Computed values

crystal, space group, case, functional, remark, result
InGaZnO4 quenched into the amorphous state at 270 K ps⁻¹, -, "O atom (bonded to 1 In, 1 Ga and 1 Zn; 3.64 Å from the defect) at interstitial H (charge -1; as a hydroxyl; nearest metals Ga at 2.4 Å, In at 2.6 Å, In at 2.6 Å, Zn at 3.0 Å and Ga at 3.2 Å)", HSE06 on r2SCAN geometries, "such values missed their lab check; a learned potential made the glass; it may ionize in a larger cell; metals trap two of the electrons, and in HSE06 such forms are almost never as stable as charge +1; includes a lasting rearrangement of the glass; the sign means little, as η is near 1", C_Q(¹⁷O) -4.05 MHz
complexation equilibrium [VO(H2O)5]²⁺ + F⁻ ⇌ [VOF(H2O)4]⁺ + H2O in water, -, -, ωB97M-V/SMD//B3LYP-D4 with 12 explicit outer waters, this method missed its lab check; the method's mean absolute error on like measurements is 1.8 log units; a structure keeps a stray imaginary mode, common logarithm of the equilibrium binding constant at 25 °C 5.3; ΔG°_rxn(25 °C) -30.2 kJ/mol
a free-standing (110) film of 7 cation layers cut from rock salt (Fm-3m) ZnO, -, bare, HSE06 on r2SCAN+rVV10 geometries, not checked against measurements; it may have no barrier to the lower form; only metastable, surface energy (mean of both faces) 1.6 J/m^2; energy relative to bulk wurtzite (P63mc) 637.8 meV per cation; unsigned vacuum potential jump ΔV_vac between opposite faces 0.00 eV
orthorhombic TiAs2, Pnnm, "r2SCAN cell and atomic positions, with b > a > c", DFT (r2SCAN), -, ballistic conductance per unit area across the (001) plane 0.120 ×10¹⁵ S/m²; ballistic conductance per unit area across the (100) plane 0.0805 ×10¹⁵ S/m²; ballistic conductance per unit area across the (010) plane 0.152 ×10¹⁵ S/m²; ballistic conductance per unit area across the (110) plane 0.108 ×10¹⁵ S/m²; ballistic conductance per unit area across the (101) plane 0.119 ×10¹⁵ S/m²; ballistic conductance per unit area across the (011) plane 0.124 ×10¹⁵ S/m²
"dissociative electron ionisation of an isolated GaFI2 molecule into GaFI⁺, atomic iodine and 2 outgoing electrons", -, -, r2SCAN-D4//ωB97X-D3(BJ), not checked against measurements, thermochemical threshold at 0 K 11.05 eV
O vacancy with added 2 H near the interface of orthorhombic Hf0.5Zr0.5O2(100) on amorphous SiO2, -, depth into orthorhombic Hf0.5Zr0.5O2 from interface 1: 0.3 Å, DFT (r2SCAN), one site in one model; the passivant doesn't stay bonded at the defect; the same calculation in HSE06 missed its lab check, (+4/+2) charge transition level above the VBM of orthorhombic Hf0.5Zr0.5O2 1.98 eV
amorphous Al2O3 surface with 7.2 F atoms per nm², -, "aniline adsorbed, cell footprint 1.11 nm²", rev-vdW-DF2//r2SCAN+rVV10, not checked against measurements; includes a rearrangement of the surface; one patch of a glass that a learned potential made; the slab has a lower form, ΔE_ads for the molecularly adsorbed state (negative = stable) -1.87 eV
layered hexagonal GaN (layers constrained to be planar) doped with 6.25% Mg on the cation sublattice and charge-compensated by 2.08% vacancies on the N sublattice, -, "stress-free, Ga45Mg3N47 SQS supercell, one configuration", r2SCAN+rVV10, -, crystal volume per cation-sublattice site 22.25 Å^3; lattice constant ratio (c/a) 1.386